Calculated properties

We ran LAK on r²SCAN geometries on an O atom (bonded to 3 In and 1 Ga at 1.87 to 2.41 Å) in amorphous phase of In-Ga-Zn-O with 2:2:1 cation stoichiometry (defect-free, melt-quenched sample 8) (remark: such values missed their lab check; a learned potential made the glass) and found that its C_Q (e²qQ/h) of ¹⁷O is 2.18 MHz.

When an O atom (neighbours Zn at 1.98 Å (which has 5 O), Zn at 2.09 Å (4 O), In at 2.14 Å (4 O), In at 2.36 Å (3 O); 3.03 Å from the defect) at an O vacancy holding one H (charge -1; as H on metal; the missing O was bonded to 2 In, 1 Ga and 1 Zn; nearest metals Zn at 1.6 Å, Ga at 2.2 Å, In at 2.4 Å, Ga at 3.1 Å and In at 3.3 Å) in glassy InGaZnO4 is calculated with HSE06 on r²SCAN geometries (remark: such values missed their lab check; a learned potential made the glass; metals trap two of the electrons, and in HSE06 such forms are almost never as stable as charge +1), the C_Q (e²qQ/h) of ¹⁷O is -4.62 MHz and the quadrupole asymmetry parameter η is 0.55.